Computed values

According to HSE06 hybrid DFT, AgBr4Cl (space group P-1, No. 2) has a computed band gap of 2.26 eV.
According to HSE06 hybrid DFT, Ba2HfO4 (space group I4/mmm, No. 139) has a computed band gap of 4.85 eV.
At the HSE06 hybrid DFT level, CeSbS (space group P4/nmm, No. 129) shows a computed band gap of 0.00 eV.
At the r²SCAN+rVV10 level, Fr3AuPo (space group P63/m, No. 176) shows a computed band gap of 0.00 eV.
At the HSE06 hybrid DFT level, CaCrO3 (space group Pnma) shows a computed band gap of 2.07 eV.
According to HSE06 hybrid DFT, CaAu6Ge2 (space group P4/mmm, No. 123) has a computed band gap of 0.00 eV.
At the r2SCAN meta-GGA level, HfPd12Al3 (space group P4/mmm, No. 123) shows a computed band gap of 0.00 eV.
According to r2SCAN meta-GGA, La3Fe13B2 (space group P6/mmm, No. 191) has a computed band gap of 0.00 eV.
At the r2SCAN meta-GGA level, WFe5Al4 (space group P4/mmm, No. 123) shows a computed band gap of 0.00 eV.
According to r2SCAN meta-GGA, La11Co4In9 (space group P2/m) has a computed band gap of 0.00 eV.
At the HSE06 hybrid DFT level, CaHfSe3 (space group P63/mmc, No. 194) shows a computed band gap of 0.00 eV.
At the HSE06 hybrid DFT level, Sr2Mn(OH)6 (space group P21/c, No. 14) shows a computed band gap of 3.84 eV.
At the HSE06 hybrid DFT level, Zn3FeCr8Se16 (space group R3m, No. 160) shows a computed band gap of 1.25 eV.
At the HSE06 hybrid DFT level, Hg3UF6 (space group P-31m, No. 162) shows a computed band gap of 0.00 eV.
At the r²SCAN+rVV10 level, Sn4AsTeSe2 (space group P2/m) shows a computed band gap of 0.00 eV.
At the r²SCAN+rVV10 level, CsNaAgI3 (space group P21/m, No. 11) shows a computed band gap of 2.92 eV.